Calculated properties

Ga₂Sc₂AlN₅ in R3m; BEEF-vdW; effective mass of electrons: 0.37 m0
Au2Hg2Sc2TeS5 in P1; HISS (remark: doubtful); effective mass of electrons: 0.77 m0
KBaI3 in Cmcm; r²SCAN; effective mass of electrons: 0.75 m0
InScGe₂O₇ in C2; GGA-PBEsol; effective mass of electrons: 0.37 m0
CdSbO₂Cl in P2₁/m; PBEsol+D3(BJ); effective mass of electrons: 0.76 m0
AuSnAs in R3m; HSE (remark: doubtful); effective mass of electrons: 0.21 m0
Sr₃STe₂ in P3̄m1; r²SCAN; effective mass of electrons: 0.38 m0
Cs₂AuAs in Cmcm; HSE; effective mass of electrons: 0.42 m0